DFT results

DFT-LDA predicts that Sc,W-codoped polar orthorhombic ZrO2 (Pca2₁) with 12.5% Sc and 6.25% W on the cation sites (0 GPa, Zr26Sc4W2O64 quasirandom supercell, single configuration, single domain, 1-axis on the long axis, 3-axis on the polarization vector as defined from cubic fluorite) (remark: not checked against measurements) has a d33 piezoelectric coefficient of -3.5 pm/V, a d31 piezoelectric coefficient of -2.6 pm/V, a d32 piezoelectric coefficient of -3.0 pm/V, a d15 piezoelectric coefficient of -3.4 pm/V, a d24 piezoelectric coefficient of 8.8 pm/V and a d33,f with in-plane substrate clamping, along c of -5.34 pm/V.
r²SCAN predicts that Al,W-codoped polar orthorhombic HfO2 (Pca2₁) with 6.25% Al and 3.12% W on the cation sites (0 GPa, Hf29Al2WO64 quasirandom supercell, single configuration, single domain, 1-axis on the long axis, 3-axis on the polarization vector as defined from cubic fluorite) (remark: not checked against measurements; uncertain, as one strain is very soft) has a d33 piezoelectric coefficient of -3.4 pm/V, a d31 piezoelectric coefficient of -14.9 pm/V, a d32 piezoelectric coefficient of -1.9 pm/V, a d15 piezoelectric coefficient of -11.9 pm/V and a d24 piezoelectric coefficient of 6.4 pm/V.
DFT-LDA gives orthorhombic Pca2_1 HfO2 with Al and Sc on 3.12% and 3.12% of the cation sites and compensating V_O on 1.56% of the O sites (0 GPa, Hf30AlScO63 quasirandom supercell, single configuration, single domain, 1-axis on the long axis, 3-axis on the polarization vector as defined from cubic fluorite) (remark: not checked against measurements) a d33 piezoelectric coefficient of -3.3 pm/V, a d31 piezoelectric coefficient of -1.0 pm/V, a d32 piezoelectric coefficient of -1.6 pm/V, a d15 piezoelectric coefficient of -0.8 pm/V, a d24 piezoelectric coefficient of 7.2 pm/V and a d33,f with in-plane substrate clamping, along c of -4.22 pm/V.
r²SCAN predicts that ZnS (wurtzite), Ca content 4.17% of cation sites (zero external stress, random alloy modelled by one Zn46Ca2S48 SQS, no domain walls) (remark: not checked against measurements) has a d33 piezoelectric coefficient of 3.4 pm/V, a d31 piezoelectric coefficient of -1.9 pm/V, a d15 piezoelectric coefficient of -4.5 pm/V and a d33,f with in-plane substrate clamping, along c of 2.05 pm/V.